Calculated properties

At the PET-MAD-S 1.6 (machine-learned potential) level, SnZnPbMgTe4 (space group P2/m, no. 10) shows a lowest optical phonon at the zone centre (negative if imaginary) of -32.64 cm⁻¹. At the r²SCAN level, SnTiS2Te2 (space group C2, no. 5) (remark: doubtful) shows a hole mass (harmonic mean over directions) of 1.118 m_e. According to GGA-PBEsol, ScCsS2O8 (space group P-3m1, no. 164) (with the lattice vectors of RbScS2O8) (remark: doubtful: two programs disagree under PBEsol) has a birefringence (extraordinary less ordinary index) of -0.044. According to DFT-LDA, PbCdCu2Se2Te2 (space group Fmm2, no. 42) (at 2 gigapascals) has a density of states within about 0.2 eV of the Fermi level of 0.258 states/eV per atom. At the B1WC level, cesium gold sulfide (CsAu3S2) (space group P-3m1, no. 164) shows a calculated band gap of 3.13 eV. At the GGA-PBEsol level, SrTiPt2Ga (space group I-4m2) (remark: without LO-TO splitting) shows a highest zone-center phonon of 249 cm⁻¹. According to GGA-PBEsol, Co4La2Ge3As (space group Amm2, no. 38) (remark: without LO-TO splitting) has a highest zone-center phonon of 279 cm⁻¹. According to GGA-PBEsol, barium oxide (BaO3) (space group Aea2, no. 41) (remark: without LO-TO splitting) has a highest zone-center phonon of 915 cm⁻¹. At the PBEsol+DMFT level, FeAs2O (space group Pmc2_1, no. 26) shows a largest lasting moment of a d shell in the paramagnet of 3.762 μB and a largest instantaneous moment of a d shell of 3.804 μB. According to r²SCAN, LiYCu4 (space group F-43m) has a density of 6.523 g/cm³, a mean distance to the nearest neighbour of 2.630 Å, a lattice constant a of 7.090 Å and a mean distance from the Li site to its 16 nearest neighbours of 2.970 Å. At the r²SCAN level, manganese iridium boride (Mn2IrB2) (space group Cmmm, no. 65) shows a density of states within about 0.2 eV of the Fermi level of 0.398 states/eV per atom, a spin polarisation near the Fermi level of 26.98 % and a largest spin moment on one atom of 3.077 μB. At the LAK level, B4N3P (space group Pm, no. 6) shows a hole mass (harmonic mean over directions) of 0.300 m_e.